Crystal; Space group; System; Functional; Remark; Result
ZnAl4As4S; R3m; -; MACE-MPA-0 (machine-learned potential); -; heat of formation -0.55 eV per atom
HfRh5; Cmmm; pressurized to 8 GPa; LAK; -; density of states N(E) averaged over approximately EF ± 0.2 eV 0.973 states/eV per atom
RhAgCuAl5; P3m1; -; PBEsol; -; density of states N(E) averaged over approximately EF ± 0.2 eV 0.339 states/eV per atom
brownmillerite Sr2In2O5; -; under uniaxial strain of -0.5% in the [010] direction; SevenNet-0 (machine-learned potential); -; "strain energy per atom 0.151 meV/atom; uniaxial stress (tension positive) -0.598 GPa"
Li7Ni3; C2/m; -; PBEsol; -; mean atomic volume 12.6 Å3/atom
SiH8; I-4m2; pressurized to 0.5 GPa; DD-RSH-CAM; -; theoretical band gap 11.08 eV
Y6WS12; R-3; -; HSE06; -; "theoretical smallest valence-to-conduction band gap at the same k-point 1.459 eV; directional harmonic mean hole mass ⟨1/mh*⟩⁻¹ 0.614 m_0"
Hg3Zn5S5Se3; P3m1; biaxial ε∥ = +1%, (0001) plane; LDA; -; theoretical band gap 0.00 eV
ZrNi5As; P4/mmm; -; RPA@r2SCAN; -; heat of formation -0.29 eV per atom
MgLaFe2Sb2; P-3m1; -; PET-OMat-S (machine-learned potential); without LO-TO splitting; highest-frequency Γ mode without LO–TO splitting 286 cm^-1
Cs2CeCl6; Fm-3m; -; PET-OMat-S+D3(BJ) (machine-learned potential); without LO-TO splitting; highest-frequency Γ mode without LO–TO splitting 282 cm^-1
MgRh2S4; Fd-3m; constrained to the MnRh2S4 lattice; AM05; -; theoretical smallest valence-to-conduction band gap at the same k-point 0.874 eV
Ca2LaNbO6; P21/c; +1% uniaxial strain along [001], other dimensions held; PBEsol; doubtful; directional harmonic mean hole mass ⟨1/mh*⟩⁻¹ 3.435 m_0
Mn3Fe2Ni2; R3m; -; r2SCAN; -; "mass density 9.100 g/cm³; average nearest-neighbor distance 2.395 Å; unit-cell parameter a 2.431 Å; c-axis lattice parameter 42.14 Å; average of the 12 shortest interatomic distances from the Ni site 2.454 Å"
ScNi4Zn; F-43m; biaxial ε∥ = +1.5%, (001) plane; HISS; -; mean atomic volume 12.6 Å3/atom
Ta2CrPd9; P4/mmm; -; SevenNet-l3i5 (machine-learned potential); -; heat of formation -0.35 eV per atom
Ti7NbS8; P-6m2; -; r2SCAN; -; density of states N(E) averaged over approximately EF ± 0.4 eV 0.374 states/eV per atom
Mg4Bi2N; I4/mmm; -; TM; -; heat of formation -0.42 eV per atom
AuAgPd2In; R3m; -; r2SCAN; -; heat of formation -0.09 eV per atom
Sc3RuIr2In3; P-62m; -; r2SCAN; -; "mass density 9.538 g/cm³; average nearest-neighbor distance 2.783 Å; unit-cell parameter a 7.687 Å; c-axis lattice parameter 3.283 Å; average of the 12 shortest interatomic distances from the In site 3.014 Å"
Mg8SeTe7; Pmm2; under uniaxial strain of +4.5% in the [010] direction; CHGNet 0.3.0 (machine-learned potential); -; "strain energy per atom 3.516 meV/atom; uniaxial stress (tension positive) 0.693 GPa"
MgHg3Se3Te; Amm2; -; r2SCAN-L; -; heat of formation -0.43 eV per atom
PbPd6Bi; P4/mmm; -; r2SCAN; doubtful: the k-mesh, or the interpolation on it, may be too coarse; density of states N(E) averaged over approximately EF ± 0.2 eV 0.481 states/eV per atom
CaGeBr6; Fm-3m; -; evGW0@r2SCAN; -; theoretical smallest valence-to-conduction band gap at the same k-point 2.392 eV